DFT results

Formula  Space group  Case  Method  ΔHf (EF = E_VBM + Eg/2) [eV]
ordered In0.75Ga0.25N  Cm, #8  Mg-on-In substitution, site 2a at 0 0 0, in equilibrium with the phases into which the crystal would decompose  r2SCAN with HSE06 band edges  1.21